First-principles data

Q: What does hybrid DFT (HSE06) give for Si migration along the Si³⁺–O–Si⁴⁺ path at the Si(001)/SiO2 interface at +3.0% strain (model B, crossing 1, ∠Si–O–Si = 123°)?
A: The formation energy with respect to the atom in crystalline silicon is 2.73 eV and the energy difference for the hop (final minus initial) is 0.355 eV.

Q: What does PET-MAD (a learned potential) give for carbon moving between two NH-substituted O sites by way of Sn in place of Si⁴⁺ at the -6.0%-strained interface between Si(001) and SiO2 (model A, Si–O–Si angles of 126° and 162° around site 4)?
A: The energy difference for the hop (final minus initial) is 1.45 eV and the migration barrier height ΔEm is 2.71 eV.

Task: estimate the BEEF-vdW (Quantum ESPRESSO) result for O2 with 3/4 ML coadsorbed oxygen on an Ir(111)-supported Re monolayer at -3.6% strain (remark: may be unconverged).
Answer: work function of the surface before the arrival of O2 6.57 eV

Q: What does the mean of r2SCAN and BEEF-vdW give for O on Al–Pd–Al(111) under +2% strain?
A: The O adsorption energy at 1/4 ML coverage is -4.42 eV, the differential O adsorption energy from 1/4 to 1/2 ML is -4.77 eV, the differential O chemisorption energy (1/2 → 1 ML) is -5.50 eV, the adsorption-induced work-function shift ΔΦ at θ = 1/4 ML is 0.04 eV, the perpendicular stretch frequency ν⊥ of O adatoms at 1/4 ML is 420 cm^-1 and the energy to exchange the top two layers with adsorbed oxygen is 2.5 eV/atom.

Task: estimate the ωB97M-V (Psi4, def2-TZVPD) result for the insertion of SnCl2 into H3Sn-NH2.
Answer: binding energy of the pre-reaction complex 112.03 kJ mol⁻¹, activation barrier for insertion 27.13 kJ mol⁻¹ and ΔrE -47.35 kJ mol⁻¹

Task: estimate the PET-MAD (a learned potential) result for a Σ3(111) grain boundary in W, second form, with S for its roomy atom.
Answer: segregation energy per point defect -2.03 eV and excess volume per unit area 0.866 Å

Task: estimate the PET-MAD (a learned potential) result for a Σ11(113) GB in Rh with two B interstitials (sites 1 and 2).
Answer: segregation energy per point defect -0.507 eV, grain boundary energy (GBE) -0.926 J/m^2 and excess volume per unit area 1.06 Å

Task: estimate the a tunnelling model on r2SCAN (VASP, relaxed, spin orbit: False) result for substitutional In on Si site 1 (4 Ti and 2 Si neighbors) in the film of the amorphous Ti0.50Si0.50/Si contact (sample 16).
Answer: log₁₀ of contact resistivity ρc in Ω-cm² -9.06

Q: What does hybrid DFT (HSE06) give for germanium migration via the Si³⁺–O–Ge path, with Ge substituted for Si⁴⁺, in model A of the Si(110)/SiO2 interface (across 1, ∠Si–O–Si = 125°) at a strain of -0.1%?
A: The formation energy with respect to the atom in crystalline silicon is 4.04 eV and the energy difference for the hop (final minus initial) is -1.32 eV.

Q: What does OrbMol (a learned potential, on PBE0 structures) give for the insertion of SiH(OH) into the H3Si–SiH2OH bond?
A: The activation barrier for insertion is 13.41 kJ mol⁻¹, the ΔrE is -154.74 kJ mol⁻¹ and the S–T splitting of the inserting fragment is 178.46 kJ mol⁻¹.

Q: What does DFT (r2SCAN) give for S_Si at the a-Ti0.50Si0.50/Si interface (wide sample 3, layer 1, site 7, nearest neighbors: 5 Ti, 2 Si)?
A: The extra volume due to the impurity atom is 1.74 Å3, the residual energy following removal of the dopant impurity is 0.00023 eV and the magnitude of the irreversible volume change left after dopant removal is 0.0010 Å3.

Task: estimate the PET-MAD (a learned potential, unrelaxed) result for B substituting for Ge in atomic layer 1 (site 6, coordinated by 1 Ti, 1 Ge and 2 Si) in wide sample 6 of the interface between Si0.5Ge0.5 and amorphous Ti0.50(Si,Ge)0.50.
Answer: segregation energy relative to the bulk 0.432 eV